Simulation summary

formula & space group & case & functional & remark & result \\
\hline
Re$_{3}$S$_{6}$Se$_{4}$W$_{2}$ & No. 8 & - & rev-vdW-DF2 & - & volume per atom 18.9 A^3/atom \\
ordered Cd$_{0.375}$Zn$_{0.625}$Te & No. 160 & under 1.5 GPa pressure & PBEsol+D3 & - & theoretical band gap E$_{g}$ 0.86 eV \\
GaMnNb & No. 194 & - & DFT-r2SCAN & - & total magnetic moment per atom 0.90 μB/atom \\
Ge$_{2}$HfO$_{8}$Ti & No. 12 & - & DFT-r2SCAN & - & bulk modulus B 240 GPa \\
AuCd-type NbPt & - & strained +3% in shear between [001] and [100] & DFT-r2SCAN & - & electronic density of states near the Fermi level (within about 0.2 eV) 0.825 states/eV per atom; mean carrier speed at the Fermi energy 4.126 10⁵ m/s; total energy per atom referenced to zero strain 4.787 meV/atom; τ 3.178 GPa \\
Ni2Cu3 & Immm & - & SCAN+rVV10 & doubtful & DOS spin polarization near E$_{F}$ -56.28 % \\
Co$_{2}$Rh & No. 227 & - & DFT-r2SCAN & - & volume per atom 12.2 A^3/atom \\
B$_{7}$InN$_{8}$ & No. 44 & - & r2SCAN+D3(BJ) & - & electronic density of states near the Fermi level (within about 0.4 eV) 0.039 states/eV per atom \\
C54 Al$_{2}$Ru & - & +1% (001) biaxial strain & DFT-r2SCAN & - & total energy per atom referenced to zero strain 3.210 meV/atom; direction-averaged in-plane stress σ$_{ip}$ (positive for tension) 3.652 GPa \\
FePtRh & No. 129 & - & SCAN+rVV10 & - & electronic density of states near the Fermi level (within about 0.2 eV) 0.894 states/eV per atom; DOS spin polarization near E$_{F}$ -8.32 %; largest local spin magnetic moment μ$_{spin}$ 3.193 Bohr magnetons \\
Ag$_{4}$S$_{2}$SiSnTe$_{4}$ & No. 8 & - & DFT-HSE06 & - & volume per atom 28.7 A^3/atom \\
Ba2TeSe2 & I4/mmm & - & DFT-PBEsol & - & theoretical band gap E$_{g}$ 1.05 eV \\